1. FeS2 (space group Pnnm), on the lattice of FeSe2: HSE06 hybrid DFT theoretical band gap E_g 2.32 eV
2. MoTiN2 (space group P6_3/mmc), -1% biaxial strain in the (0001) plane: GGA-PBE theoretical band gap E_g 0.00 eV